## MgRhZn in I4mm
HISS results
density of states within about 0.2 eV of the Fermi level: 0.196 states/eV per atom
mean Fermi velocity: 10.19 10⁵ m/s

## L12 VPd3, biaxially strained by +2.4% in the (111) plane, cell otherwise fixed
SCAN+rVV10 results
remark: not the ground state
density of states within about 0.2 eV of the Fermi level: 1.195 states/eV per atom
mean Fermi velocity: 2.312 10⁵ m/s
spin polarisation near the Fermi level: 77.58 %
largest spin moment on one atom: 1.657 μB
energy relative to the unstrained cell: 21.00 meV/atom
mean in-plane stress, positive in tension: 9.736 GPa